## monoclinic benzene (C6H6) [P21/c, monoclinic], +3% biaxial strain parallel to (001), zero out-of-plane strain
r2SCAN+D3(BJ)-ATM results
remark: doubtful
hole conductivity effective mass (directional harmonic mean): 2.847 m_e

## Co1 F6 Pt1 [P-31c, trigonal]
r2SCAN+rVV10 results
remark: doubtful
hole conductivity effective mass (directional harmonic mean): 6.091 m_e

## Kr (krypton) [P63/mmc, hexagonal], [1-100] axis strained uniaxially by -1%
DFT (LDA) results
hole conductivity effective mass (directional harmonic mean): 1.733 m_e

## Ga2Te5 (digallium pentatelluride) [Cmc21, orthorhombic]
rev-vdW-DF2 results
remark: doubtful
hole conductivity effective mass (directional harmonic mean): 0.302 m_e

## As1 Fe1 O6 Pb2 [Fm-3m, cubic]
DFT-r2SCAN results
remark: not the ground state
hole conductivity effective mass (directional harmonic mean): 0.499 m_e
largest on-site spin moment: 4.081 Bohr magnetons

## ordered Rb0.5K0.5PbAs [P3m1, trigonal]
r2SCAN+SOC results
hole conductivity effective mass (directional harmonic mean): 0.247 m_e

## C6H2F2N2O [P212121]
r2SCAN+D3(BJ) results
remark: doubtful
hole conductivity effective mass (directional harmonic mean): 7.524 m_e

## moissanite-6H (silicon carbide), under +1.5% shear between [1-100] and [11-20]
SCAN results
hole conductivity effective mass (directional harmonic mean): 0.684 m_e
median optical excitation energy: 8.023 eV
observed: unstrained SiC (6H, P63mc): hole mass 1 m_e (single overall value)

## ordered W0.5Mo0.5S0.5Se1.5 [Pm, monoclinic], [010] axis strained uniaxially by -1.6%
mBJ results
hole conductivity effective mass (directional harmonic mean): 0.965 m_e

## C4H4O2 [P21, monoclinic], at 2 gigapascals
PBEsol+D3(BJ) results
remark: doubtful
hole conductivity effective mass (directional harmonic mean): 2.634 m_e

## ordered PbCd2Se1.5Te1.5 [Cm, monoclinic]
GLLB-SC results
remark: doubtful
hole conductivity effective mass (directional harmonic mean): 0.692 m_e

## Ba4 Bi1 I5 [Immm, orthorhombic]
DFT-r2SCAN results
remark: doubtful
hole conductivity effective mass (directional harmonic mean): 0.668 m_e